Simulation summary

Formula	Space group	System	Method	Remark	Average displacement of first-nearest-neighbor atoms away from the defect site [angstrom]	Maximum host-atom displacement Δr_max [angstrom]
Au5AgGa2	I4/mcm, tetragonal	neutral V_Au center (6-fold site), supercell of 32 atoms	r2SCAN	-	-0.119	0.135
Co6AlGe	P4/mmm, tetragonal	neutral Al_Ge center, supercell of 32 atoms	r2SCAN	-	0.021	0.034
A-site-ordered spinel CuGaCr4S8	-	neutral Cu_S center (next to 3 Cr and 1 Cu), supercell of 28 atoms	r2SCAN	not the ground state	0.134	0.453
RuNi6Zn	P4/mmm	neutral Ni vacancy (next to 8 Ni and 4 Zn), 32-atom cell	r2SCAN	-	-0.014	0.066
Mn2Fe4PdNi5	P2/m	neutral Ni vacancy (next to 6 Fe, 2 Mn, 3 Ni and 1 Pd), 24-atom cell	PBEsol	-	-0.014	0.030
MgPdGa	P-6m2, hexagonal	neutral Mg_Ga center, supercell of 36 atoms	r2SCAN	-	0.072	0.072
Ba3NiN2O	P4/mmm, tetragonal	neutral V_Ba center (6-fold site), supercell of 28 atoms	r2SCAN	-	0.190	0.211
RbLiAg2Br4	I222	neutral Ag-on-Rb antisite, 32-atom cell	r2SCAN	-	-0.197	0.524
La2CoNiN	P4/mmm, tetragonal	neutral V_N center, supercell of 30 atoms	r2SCAN	-	-0.164	0.164
TiNbCSn	P-3m1	neutral Nb vacancy, 32-atom cell	r2SCAN	-	-0.020	0.139
Mo2NiAl9	P1, triclinic	neutral V_Al center (site 4 of 5), supercell of 36 atoms	r2SCAN	-	-0.051	0.167
Pt3Pd3GeSi2	P3, trigonal	neutral V_Pd center, supercell of 27 atoms	r2SCAN	-	-0.019	0.124
NaAg2PS4	I-42m	neutral Ag vacancy, 32-atom cell	r2SCAN	-	-0.187	0.498
Sr5Zn6	Cmmm	neutral Zn vacancy (site 3 of 3), 33-atom cell	r2SCAN	-	0.194	0.258
GaAl6As7	R3, rhombohedral	neutral V_As center (site 2 of 3), supercell of 56 atoms	HSE06	-	-0.217	0.242
CuCo3Ni2S8	R3m	neutral Cu-on-Ni antisite (6-fold site), 28-atom cell	r2SCAN	-	0.052	0.057
Mn5Si	P-62m, hexagonal	neutral V_Mn center (next to 10 Mn and 2 Si), supercell of 36 atoms	r2SCAN	-	-0.029	0.091
Ca2Rh3PtSn4	P-4m2, tetragonal	neutral Pt_Rh center (4-fold site), supercell of 30 atoms	r2SCAN	-	0.034	0.036
MgAgZn2	I-4m2, tetragonal	neutral Zn_Ag center, supercell of 32 atoms	r2SCAN	-	-0.028	0.065
CaLaAuCu	F-43m, cubic	neutral V_Au center, supercell of 32 atoms	r2SCAN	-	0.007	0.030
TaW3SSe7	Cm, monoclinic	neutral W_Se center (site 1 of 7), supercell of 24 atoms	r²SCAN+rVV10	-	-0.193	0.268
Au4In3Sb3	P3m1	neutral Au vacancy (site 4 of 4), 30-atom cell	r2SCAN	-	-0.159	0.315
La3Y2Sn3	P63/mcm	neutral La-on-Y antisite, 32-atom cell	r2SCAN	-	0.063	0.084
AgAu2InSb2	P-4m2, tetragonal	neutral V_Sb center (site 2 of 2), supercell of 24 atoms	r2SCAN	-	0.047	0.818
ordered CsCuS0.5Se0.5	Amm2, orthorhombic	neutral Cu_S center, supercell of 36 atoms	HSE06	-	0.157	0.340
PuAl2	Fd-3m	neutral Al vacancy, 24-atom cell	PBEsol	doubtful: the cell, or its vacuum, may be too small for this result	-0.535	0.680
Sr3Pd3Si	P-1, triclinic	neutral V_Si center, supercell of 28 atoms	r2SCAN	-	0.183	0.515
Mg2Ni3Si	R-3m	neutral Si-on-Ni antisite, 24-atom cell	r2SCAN	-	0.011	0.131
ordered Sr0.5Ca0.5CuP	P-3m1, trigonal	neutral Ca_Cu center, supercell of 24 atoms	r2SCAN	-	0.120	0.307
Sc3Pd2Zn7	C2/m, monoclinic	neutral V_Sc center (15-fold site), supercell of 36 atoms	r2SCAN	-	-0.001	0.194
ordered Ga0.875Al0.125Sb	Pmm2, orthorhombic	neutral V_Ga center (site 1 of 5), supercell of 32 atoms	r2SCAN	-	-0.220	0.232
NbW3S3Se5	Cm	neutral W vacancy (site 2 of 3), 24-atom cell	r²SCAN+D3(BJ)	doubtful: the cell, or its vacuum, may be too small for this result	0.076	0.520